We ran HISS on the (001) surface of Au₄Cu₄Ge (space group I4/mmm) (7.5 Å film) (remark: doubtful) and found that its electronic density of states near the Fermi level (within about 0.2 eV) is 0.196 states/eV per atom.
We ran HISS+SOC on a 2D slab of TiSnPtSe₆ (space group P312) (4 layers) and found that its calculated electronic band gap is 1.08 eV.
We ran PET-OMat-S (machine-learned potential) on ordered Sr₁.₅Ca₀.₅Au₃Ag (space group F222) and found that its cell volume per atom is 25.5 Å^3/atom.
When In substituting for Mg (10-fold site) in Mg4PtSn (space group R-3m) (3.57% In) is calculated with mBEEF (remark: doubtful: the k-mesh, or the interpolation on it, may be too coarse), the electronic density of states near the Fermi level (within about 0.4 eV) is 0.365 states/eV per atom.
We ran GGA-PBEsol on TiTaMoAl (space group P4mm) (remark: without LO-TO splitting) and found that its highest Γ-point phonon frequency is 313 cm-1.
When the (101̄0) surface of CaMgSc₂Zn₄ (space group R3̄m) (6.8 Å film) is calculated with SevenNet-0 (machine-learned potential), the surface energy γ is 0.98 J m-2.
When the (100) surface of Rb2CaCl2I2 (space group I4/mmm) (13.3 Å film) is calculated with HSE06, the IP is 6.10 eV.
When Ga substituting for Al in BaZn3Al4 (space group P4/mmm) (1 in 16) is calculated with r²SCAN, the electronic density of states near the Fermi level (within about 0.4 eV) is 0.317 states/eV per atom.
We ran LDA+U on a neutral titanium monovacancy (site 1 of 3) in Ti₃SiO₈ (space group Pm) (24-atom cell) and found that its net magnetic moment of the simulation cell (spin only) is 2 μ_B and its largest atomic spin magnetic moment is 0.936 μ_B.
When Sr2Cu (space group Pnma) is calculated with HISS, the electronic density of states near the Fermi level (within about 0.4 eV) is 0.656 states/eV per atom.
When Bi substituting for Te (site 2 of 3) in Zn2STe (space group Cm) (1 in 9) is calculated with HSE06, the calculated widest gap in the density of states around E_F is 0.337 eV and the calculated energy gap between occupied and unoccupied states is 0.000 eV. When undoped ZnS0.5Te0.5 (alloy) is measured, the band gap is 2.36 eV.
We ran PET-OMAD-S (machine-learned potential) on a neutral N interstitial in Ta4Nb2C3 (space group P31m) (27-atom cell, from the pure elements) and found that its formation energy is -2.31 eV.
When the (101) surface of MgIn₂Po₄ (space group I4̄2m) (17.1 Å film) is calculated with HISS, the calculated electronic band gap is 1.10 eV.
We ran r²SCAN on GaB₂P₂Sb (space group P3m1) and found that its unit-cell parameter a is 3.600 Å, its length of lattice vector c is 8.907 Å, its crystallographic density D_x is 4.568 g/cc, its average distance from each atom to its closest neighbor is 2.121 Å and its minimum distance between any two atoms is 1.951 Å.
We ran v2-sregTM on the (101̄0) surface of HfNiAl (space group P6̄2m) (17.7 Å film) and found that its work function Φ is 4.02 eV.
When a neutral S vacancy in K2PbSSe (space group P-1) (30-atom cell) is calculated with GGA-PBEsol (remark: doubtful: it relaxed to a cell whose proportions differ from the given one's by over 8%), the calculated widest gap in the density of states around E_F is 0.589 eV and the calculated energy gap between occupied and unoccupied states is 0.574 eV.
When a neutral molybdenum monovacancy in NbV₂Mo (space group P4/mmm) (32-atom cell, from the pure elements) is calculated with GGA-PBEsol, the formation energy is 3.53 eV.
When an iron atom occupying a calcium lattice site in powellite (CaMoO₄) (1 in 4) is calculated with GGA-PBEsol, the net magnetic moment of the simulation cell (spin only) is 4 μ_B and the largest atomic spin magnetic moment is 3.568 μ_B.
We ran r2SCAN-L on a neutral Mg vacancy in Mg2Sc3Hf (space group P4/mmm) (24-atom cell) and found that its electronic density of states near the Fermi level (within about 0.4 eV) is 1.210 states/eV per atom.
When the (101̄0) surface of Y₃RhGa₃Si₂ (space group P6̄2m) (17.7 Å film) is calculated with r²SCAN, the average distance from each atom to its closest neighbor is 2.696 Å, the extent of the slab's atomic coordinates along the surface normal is 16.60 Å and the minimum distance between any two atoms is 2.574 Å.
When a film with its surfaces parallel to the (110) planes of CaMgY₂ (about 8 Å thick (on the ordered crystal's own axes), with Na for the outermost Ca) is calculated with r²SCAN, the work function Φ is 3.15 eV.
When the (112̄0) surface of Ra₂AsI (space group R3̄m) (7.4 Å film) is calculated with HISS, the E_vac − E_CBM is 2.36 eV.
When the (110) surface of RhPd₅ (space group P4/mmm) (5.8 Å film) is calculated with PET-MAD-S 1.6 (machine-learned potential), the surface energy γ is 1.90 J m-2.
We ran GGA-PBEsol on SrB2C2 (space group I4/mcm) and found that its E_form is -0.31 eV atom⁻¹.
When Sc5AlN6 (space group Cmmm) is calculated with GGA-PBEsol, the cell volume per atom is 10.7 Å^3/atom.
We ran r²SCAN on a neutral silicon monovacancy in Sr₂IrCoSi₂ (space group P4̄m2) (24-atom cell) and found that its electronic density of states near the Fermi level (within about 0.4 eV) is 0.617 states/eV per atom.
We ran HSE06 on the (11-20) surface of CoCu3Al6 (space group P3m1) (8.1 Å film) and found that its work function Φ is 4.61 eV.
When neutral silicon on the tellurium site in La₅Si₂Te (space group Fmmm) (32-atom cell, from the pure elements) is calculated with HSE06 (remark: doubtful: it includes the strain energy of another functional's geometry), the formation energy is 1.27 eV.
When HgInCl (space group I4/mmm) is calculated with r2SCAN+rVV10, the unit-cell parameter a is 4.353 Å and the length of lattice vector c is 17.49 Å.
We ran HSE06 on the (010) surface of ordered Cd₀.₈Hg₀.₂S₀.₈Se₀.₂ (space group Cm) (6.2 Å film) and found that its calculated E_g (direct) is 2.390 eV.
When Au4Cu5Zn (space group C2/m) is calculated with HSEsol, the electronic density of states near the Fermi level (within about 0.2 eV) is 0.224 states/eV per atom.
We ran r²SCAN on the (110) surface of SrCa₂Al (space group P4mm) (8.2 Å film) and found that its average distance from each atom to its closest neighbor is 3.408 Å, its extent of the slab's atomic coordinates along the surface normal is 5.879 Å and its minimum distance between any two atoms is 3.144 Å.